Computed values

At the GGA-PBEsol level, AlBa₄ScSe₁₀Y₂ (space group Cm, monoclinic) shows a formation enthalpy of -1.82 eV per atom. According to PBEsol+D3(BJ), S₅SeSn₃ (space group P3m1, trigonal) (remark: doubtful: it includes the strain energy of another functional's geometry) has a formation enthalpy of -0.56 eV per atom. At the GGA-PBEsol level, Co₃Rh₃W₂ (space group Amm2, orthorhombic) (+2% uniaxial strain along [001]) shows a total magnetic moment per atom of 0.18 μB per atom. At the PBE+U level, CdEu₂Se₃ (space group Pnma, orthorhombic) shows an atomic volume of 28.8 Å^3/atom. At the MACE-MPA-0+D3(BJ) (machine-learned potential) level, S₄SnTi (space group P3̄m1, trigonal) (+2.4% biaxial strain in the (0001) plane) (remark: without LO-TO splitting) shows a top zone-centre optical mode of 342 1/cm. According to GGA-PBEsol, MnCoPt6 (space group P4mm) has a unit-cell edge length a of 3.851 Å, a lattice constant c of 7.714 Å, a volumetric mass density of 18.64 g/cm3 and a mean NN distance of 2.705 Å. At the GGA-PBE level, L12 SnNi3 (space group Pm-3m) shows a compression modulus of 164 GPa. According to MACE-MPA-0 (machine-learned potential), N₃NbTa₂ (space group P6̄, hexagonal) has an atomic volume of 11.4 Å^3/atom. According to PET-MAD-S 1.6 (machine-learned potential), AuCu3-type Sn₃Y (space group Pm3̄m, cubic) (on the lattice of YPb3) has an elastic stiffness c11 of 43.15 GPa, an elastic stiffness c12 of 45.04 GPa and an elastic stiffness c44 of 9.04 GPa. At the GGA-PBEsol level, Ge₂PdSi₂Ti₃ (space group Pm, monoclinic) shows an average Ti-site bond length (10 nearest neighbors) of 2.778 Å. At the GGA-PBE level, N₆Ti₅Zr (space group C2/m, monoclinic) (+1.5% uniaxial strain along [100], other dimensions held) shows a DOS within ~0.4 eV of EF of 0.421 states/eV per atom, a strain energy of 3.335 meV atom⁻¹ and a σ_uniaxial (tensile > 0) of 6.898 GPa. At the PBE0 level, Al₂O₆YYb (space group P3̄m1, trigonal) (+3.6% shear strain between [1-100] and [0001]) (remark: 4f levels left out) shows a calculated E_gap of 6.13 eV.